monoclinic NaHZr2O5 [Cm]; SCAN (remark: doubtful: it includes the strain energy of another functional's geometry); formation energy from the elements: -2.9 eV atom⁻¹
monoclinic gadolinium indate [C2/m]; PBE; formation energy from the elements: -2.4 eV atom⁻¹
trigonal B2NP [P3m1]; PBE; formation energy from the elements: -0.2 eV atom⁻¹
orthorhombic YSc2N3 [Immm]; PBEsol; formation energy from the elements: -2.0 eV atom⁻¹